Simulation summary

- CaBi2HfO6 (P-6m2): DFT (PBEsol) formation energy from the elements -2.11 eV per atom
- C10H12N2S4 (P-1, triclinic): HSE06+BSE lowest direct exciton binding energy 1.905 eV, first bright exciton energy E_X 3.084 eV
- MoCr4V2Ta (Pmmm, orthorhombic): hybrid DFT (HSE06) electronic DOS in a window of about ±0.2 eV centered on the Fermi energy 0.535 states/eV per atom, arithmetic mean of the Voigt and Reuss shear moduli 54.55 GPa, VRH Young's modulus 152.5 GPa, Poisson's ratio (Voigt–Reuss–Hill average) 0.398, v_L (polycrystal) 5.838 km/s, transverse sound velocity v_t of the polycrystalline aggregate 2.407 km/s
- AlNiTcTi (F-43m, cubic): DFT (r2SCAN) electronic DOS in a window of about ±0.2 eV centered on the Fermi energy 0.117 states/eV per atom, arithmetic mean of the Voigt and Reuss shear moduli 108.1 GPa, VRH Young's modulus 274.0 GPa, C11 345.5 GPa, C12 121.4 GPa, C44 105.5 GPa
- WGe2 (I4/mmm), +2.4% biaxial strain in the (110) plane, other dimensions held: DFT (r2SCAN) average distance from each atom to its closest neighbor 2.700 Å, shortest Ge nearest-neighbour distance 2.696 Å, largest Ge–ligand distance in the first coordination shell 2.841 Å
- BiHfBa2O6 (P-1, triclinic), -1.6% biaxial strain in the (010) plane: DFT (PBEsol) cell volume per atom 15.1 Å³/atom
- Ga2TeSe4 (I4/m, tetragonal), +2% uniaxial strain along [001], other dimensions held: DFT (r2SCAN) calculated minimum direct energy gap 2.078 eV
- NiFr2H4 (I4/mmm, tetragonal), at 4.5 GPa: DFT (r2SCAN) calculated electronic band gap 1.26 eV